Calculated properties

* ZrSiO4 (I41/amd), La on Zr's site next to N on O's site, charge +1, spin 1/2, about C1 symmetry, nucleus: Zr with 7 O at 2.04 to 2.50 Å and 1 N at 2.26 Å, 2.26 Å from the atom with the most spin: PBEsol on HSE06 geometries (remark: a lower, rearranged state exists; the isotropic part lacks core polarization) ⁹¹Zr anisotropic hyperfine coupling constant b (A∥ = a + 2b) -2.32 MHz
* molybdenum carbide Mo2C (Pbcn, orthorhombic), Ga diffusing by the vacancy mechanism, on Mo's site, paired with a vacancy of Mo, axes a < c < b: PBEsol on r2SCAN geometries (remark: the same calculation in r2SCAN missed its lab check) activation energy of diffusion at a fixed vacancy concentration 2.55 eV
* amorphous InGaZnO4, In atom (with a share of the trapped electrons; neighbours O at 2.16, 2.24, 2.25 and 2.54 Å; nearest metal In at 2.90 Å; 1.76 Å from the defect) at an O vacancy holding one H (charge -1; as H on metal; the missing O was bonded to 2 In and 1 Zn; nearest metals In at 1.8 Å, In at 1.9 Å, Zn at 2.2 Å, Ga at 2.8 Å and Ga at 3.0 Å): r2SCAN ΔSCF (remark: not checked against measurements; a learned potential made the glass; the structure isn't a minimum in HSE06; it may ionize in a larger cell; metals trap two of the electrons, and in HSE06 such forms are almost never as stable as charge +1; without the cell's charged background, about 0.2 eV higher per unit of positive charge) In 3d core-level shift (CLS) from the mean In binding energy in the pristine film -0.34 eV
* oxidation of the Si-H bond of Si(SiH3)2F-H by H2O2 in F⁻-containing aqueous solution, Si(SiH3)2F-H modelling Si, 3 further explicit waters, etchant at 1 mol/L, its parts already together, multistep oxidation: DLPNO-CCSD(T)/CBS//B3LYP-D4 plus ωB97M-V/SMD solvation (remark: this method missed its lab check; no saddle was found, so a constrained structure stands in for it) ΔG_TS1 referenced to the separate reactants (Si–O bond making and H transfer, T = 25 °C) 34.4 kJ mol⁻¹
* wurtzite AlN, substitutional Ir impurity at the Al site, charge -2, spin 1, about C3v symmetry, nucleus: Ir with 4 N at 2.03 to 2.25 Å, part of the defect and with the most spin: DD-PBE0 on HSE06 geometries spin density integrated over the atom's Voronoi cell 1.328 electrons
* non-crystalline Ga-Zn oxide of metal composition Ga:Zn = 1:1, O atom (bonded to 2 Ga and 1 Zn; to 3 Ga without the defect; 3.37 Å from the defect) at an O vacancy (charge +2; the missing O was bonded to 1 Ga and 2 Zn; nearest metals Zn at 2.5 Å, Zn at 2.5 Å, Ga at 2.8 Å, Ga at 3.1 Å and Ga at 3.4 Å): DFT (r2SCAN) (remark: not checked against measurements; a learned potential made the glass; includes a lasting rearrangement of the glass; without the cell's charged background, about 0.2 eV higher per unit of positive charge; with the core hole its sign may differ) O 1s binding energy shift without final-state effects, relative to the O average in the defect-free film 0.44 eV, initial-state O 1s core-level binding energy shift relative to the same atom in the defect-free structure 0.12 eV
* bare Pt(111), ordered monolayer of the phosphonic acid C12H27O3P (R-PO(OH)2 → RPO3H* + ½ H2, R = dodecyl), 4.28 molecules per nm², 2 per cell: BEEF-vdW on rev-vdW-DF2 geometries (remark: this kind of calculation missed its lab check; such changes were mostly too negative) work function difference (coated minus uncoated) -1.98 eV
* Ga on Ta's site in amorphous Ta50C25N25, mean over sites: DFT (r2SCAN) (remark: a learned potential made the glass) net atomic charge of Ga from Bader analysis 0.56 e, volume of the Bader basin of Ga 13.1 Å^3, on-site magnetic moment of Ga 0 Bohr magnetons, distance from Ga to its nearest neighbor 2.09 angstrom
* hydroxylated α-cristobalite SiO2(101) (single silanols, 4.9 OH/nm²), adsorbed product of the step Co(CO)3(NO) → Co(CO)2(NO)* + CO, coverage 0.61 per nm²: r2SCAN on r2SCAN+rVV10 geometries (remark: the product may have lower forms) ΔE_vac relative to the adsorbate-free surface 0.19 eV
* non-crystalline Ga-Zn oxide of metal composition Ga:Zn = 5:1, Ga atom (bonded to 4 O; 3.98 Å from the defect) at interstitial H (charge +1; as a hydroxyl; nearest metals Ga at 2.3 Å, Ga at 2.8 Å, Ga at 2.9 Å, Zn at 2.9 Å and Ga at 3.1 Å): DFT (r2SCAN) (remark: not checked against measurements; a learned potential made the glass; without the cell's charged background, about 0.2 eV higher per unit of positive charge; with the core hole its sign may differ) Ga 1s binding energy shift without final-state effects, relative to the Ga average in the defect-free film 0.10 eV, initial-state Ga 1s core-level binding energy shift relative to the same atom in the defect-free structure 0.14 eV
* α-Al2O3, substitutional La impurity at the Al site paired with a substitutional Si impurity at the Al site, charge 0, spin 1/2, about C1 symmetry, nucleus: O with 1 Si at 1.72 Å and 3 Al at 1.92 to 2.09 Å, 1.72 Å from the atom with the most spin: PBEsol on HSE06 geometries (remark: this charge is never the stable one; the sign means little, as η is near 1) CQ(¹⁷O) 2.89 MHz
* tungsten carbide WC (P-6m2, hexagonal), Fe diffusing by the vacancy mechanism, on W's site, paired with a vacancy of W: PBEsol on r2SCAN geometries local magnetic moment on Fe in the transition state 0 Bohr magnetons
* baddeleyite (ZrO2), substitutional Pd impurity at the Zr site, net spin 1 μB at charge -1 and 0 μB at charge -2, in a metastable form at charge -2: hybrid DFT (HSE06) ΔQ (-1/-2) 2.15 amu^½ Å, largest shift in atomic position between the relaxed -1 and -2 charge states 0.28 angstrom
* interstitial carbon near the 4H-SiC(0001)/Al2O3 interface, 3.1 Å into the amorphous Al2O3 from interface 1, the Si face, (0001), of 4H-SiC against Al2O3, bonded to 1 Al + 2 O at charge +2, bonded to 4 Al at charge -4: DFT (r2SCAN) (remark: one site in one model; includes a wider rearrangement of the stack; the defect moves or rebonds away from this site; its depth differs with its charge; the same calculation in HSE06 missed its lab check) (0/-3) charge transition level above the VBM of 4H-SiC 1.24 eV
* reaction chd* → cyclo[CH2CHCHCHCHCH]* + H* on Rh(111) precovered with 1.9 (EtCp) per nm², 1.57 nm² cell, chd: 1,3-cyclohexadiene: harmonic transition-state theory on RPBE//rev-vdW-DF2 (remark: any barrier to entering the layer is left out; may be too fast, as any rise to the separated fragments isn't counted) log₁₀ of the reaction probability per gas-surface collision at 300 °C, without blocking by the layer -6.6
* Zn2SnO4 (P4122):Ge_Zn 6.25%, 1.5×10²¹ cm⁻³, periodic array of neutral dopants, site beside 4 O, at the undoped r2SCAN lattice, site symmetry 2: DFT (r2SCAN) (remark: not checked against measurements; another form is close in energy, and other methods may prefer it) relative change in lattice parameter c on relaxing the cell 0.481 %, basal-plane strain upon cell relaxation 0.413 %, dopant-induced linear strain normalized to dopant density 2.82 Å^3, calculated bandgap shift caused solely by the dopants' lattice strain -0.056 eV
* Sn_6 on bare Ge(100)-p(2×2) with tilted (buckled) dimers, unreacted with the surface: HSE06+D3(BJ)//r2SCAN+rVV10 (remark: the same calculation in r2SCAN+rVV10 missed its lab check; may include a change of the surface itself; a larger cell may hold a lower, longer shape; rests on an intact structure that is metastable against reacting with the surface; the flat form isn't level) E(heaped or upright) − E(flat-lying) 0.37 eV
* isolated Au adatom at the A-type step (square microfacet) of Pd(111): r2SCAN+rVV10 (remark: this method missed its lab check on metal adatoms; the slab's magnetism may be an artefact) adsorption energy at the step foot, relative to the free atom (negative = bound) -3.993 eV
* dissociation of adsorbed Si2Cl6 into 2 adsorbed SiCl3 on the Si-terminated TaSi2(10-12) surface precovered with 17.7 Ta per nm², 1.53 nm² cell: r2SCAN+rVV10//rev-vdW-DF2 (remark: the same calculation in rev-vdW-DF2 missed its lab check on clean surfaces' barriers; the layer has a lower arrangement that the search missed; only an estimate, as no saddle converged; a reactant or product has no intact minimum) transition-state energy referenced to the vapor-phase reactant -1.61 eV
* reaction Ru(chd)(CO)3* → Ru(cyclo[CH2CHCHCHCHCH])(CO)3* + H* on Al-terminated RuAl(100) precovered with 16.1 H per nm², 1.61 nm² cell, chd: 1,3-cyclohexadiene: harmonic transition-state theory on RPBE//rev-vdW-DF2 (remark: may be too fast, as any rise to the separated fragments isn't counted) log10(kf/s⁻¹) at 200 °C 2.5, log10(kf/s⁻¹) at 300 °C 4.4, log10(kf/s⁻¹) at 400 °C 5.7
* BP (F-43m) at 6.25% Sn occupancy of the B site (2.7×10²¹ Sn atoms per cm³), periodic array of neutral dopants, at the undoped r2SCAN lattice: DFT (r2SCAN) (remark: the same calculation in HSE06 missed its lab check) change in optical m* on switching on spin-orbit coupling for the pristine host in the rigid-band approximation (RBA) at the same n-type carrier density 0.0 %
* the (10-15)[1-210] symmetric tilt grain boundary in hcp Ti: LDA + Landauer transport (remark: the same calculation in r2SCAN missed its lab check; its magnetic state is unsure) spin-up areal resistance 3.72 fΩ m², spin-down channel area-specific resistance 3.72 fΩ m²
* ordered Mg0.75Cd0.25Te (P-43m, cubic), As at an interstitial site, an ordered alloy: hybrid DFT (HSE06) (remark: a lower state may be missing; the guest may have taken a host atom's site; a further charge may be stable; this method missed its lab check) highest stable defect charge state 3 e
* SiH3Cl* → SiH3* + Cl* on Co/Si-terminated CoSi(100) with 1.9 (EtCp) per nm² already adsorbed, 1.56 nm² cell: harmonic transition-state theory on optB88-vdW//rev-vdW-DF2 (remark: the same calculation in rev-vdW-DF2 missed its lab check on clean surfaces' barriers; it may split as it lands) log10(kf/s⁻¹) at 200 °C 9.1, log10(kf/s⁻¹) at 300 °C 9.7, log10(kf/s⁻¹) at 400 °C 10.2
* β-Si3N4(0001) with 6.0 Cl and 6.0 NH per nm², etch step Cl2(g) → Cl (near the surface, with no covalent bond to it) + Cl (on the site's own Si), with the surface's Si-Cl parted, which frees Cl, where Cl isn't free, but shares its unpaired electron with Cl, 2.6 Å away (the first reaction of Cl2 near the Si-N back bond (to *N) of (*N)2(*NH)SiCl), 1.50 nm² cell: r2SCAN+rVV10 (remark: not checked against measurements) adsorption energy of the unreacted molecule (negative = exothermic) -0.21 eV, reaction energy from the separated reactants to the product 1.87 eV
* isolated zinc adatom at an A step on Zn(0001): transition-state theory on r2SCAN+rVV10 (remark: this method missed its lab check on barriers; the prefactor is assumed, and may be tenfold off) interlayer mass-transport rate per path, hopping mechanism, downward, at 25 °C 1.7e+10 s⁻¹, interlayer mass-transport rate per path, hopping mechanism, downward, at 100 °C 3.6e+10 s⁻¹
* Si30B8O72 glass (a borosilicate with cation ratio B:Si = 4:15), reaction B-O + H2 → B-H + H-O of one molecule with one B-O bond, at one 1.37 Å bond picked for a low transition state, with the attacked B bonded to 3 O, and the leaving O to 1 B and 1 Si at an angle of 125° to the bond, with the molecule beside it, before it reacts: r2SCAN+rVV10 (remark: the glass is a bond-switching model) separation between the B under attack and the departing O 1.37 angstrom, d(B–H) between the attacked atom and the attacking atom from the molecule 2.93 angstrom, attacking hydrogen–transferred hydrogen separation 0.74 angstrom, r(leaving O···transferred H) 3.15 angstrom
* amorphous In-Ga-Zn-O (In:Ga:Zn = 5:1:6), O atom (bonded to 3 In and 1 Zn; 3.97 Å from the defect) at interstitial H (charge +1; as a hydroxyl; nearest metals Ga at 2.6 Å, In at 2.7 Å, In at 2.8 Å, In at 2.9 Å and Zn at 3.3 Å): DFT (r2SCAN) (remark: not checked against measurements; a learned potential made the glass; without the cell's charged background, about 0.2 eV higher per unit of positive charge; with the core hole its sign may differ) O 1s binding energy shift without final-state effects, relative to the O average in the defect-free film 0.14 eV, initial-state O 1s core-level binding energy shift relative to the same atom in the defect-free structure 0.05 eV
* Ni-Al compound NiAl (Pm-3m, cubic), under a constant hydrostatic tension of 2 GPa, in tension along [100], other stresses relaxed, stress and strain counted from the hydrostatic state: DFT (r2SCAN) relative change in volume ΔV/V0 under 15% tensile strain 2.7 %, relative change in volume ΔV/V0 under 17.5% tensile strain 3.2 %, relative change in volume ΔV/V0 under 20% tensile strain 3.6 %, relative change in volume ΔV/V0 under 22.5% tensile strain 4.1 %, relative change in volume ΔV/V0 under 25% tensile strain 4.7 %, relative change in volume ΔV/V0 under 27.5% tensile strain 5.5 %
* Zr (P63/mmc), interstitial O at the prismatic ⟨a⟩ edge dislocation, Burgers vector 1/3⟨11-20⟩, line along [0001], glide plane (1-100), one defect per 10.2 Å of line: DFT (PBEsol) nearest-neighbor distance of O at the dislocation core 2.23 angstrom, Löwdin charge on O at the dislocation core -0.56 e, lowest-energy site to core center distance 4.0 angstrom, excess Voronoi volume of its most stable site in the clean dislocation core 3.5 %
* Ga on Hf's site near the interface of amorphous HfO2 on amorphous InGa3Zn2O8, 6.1 Å into the amorphous HfO2 from interface 1, at a site bonded to 7 O: hybrid DFT (HSE06) (remark: one site in one model; a metastable level; includes a wider rearrangement of the stack; involves a charge at which the stack's own anions bond to each other; this method missed its lab check) thermodynamic charge-state transition energy (+1/0) measured from the valence band top of amorphous InGa3Zn2O8 2.17 eV, trap depth below the conduction band of amorphous InGa3Zn2O8, +1/0 transition 0.69 eV, thermodynamic charge-state transition energy (+1/0) measured from the valence band top of amorphous HfO2 1.65 eV, trap depth below the conduction band of amorphous HfO2, +1/0 transition 3.90 eV
* HfO2, tetragonal, S.G. P42/nmc, C on 1.56% of anion sites, compensating O vacancies on 1.56% of O sites, stress-free, Hf32CO62 cell: DFT (PBEsol) (remark: not checked against measurements; the tetragonal cell is distorted, and is tetragonal only on average) smallest pseudocubic lattice constant 5.064 angstrom, intermediate pseudo-cubic cell parameter 5.064 angstrom, maximum pseudocubic lattice parameter 5.148 angstrom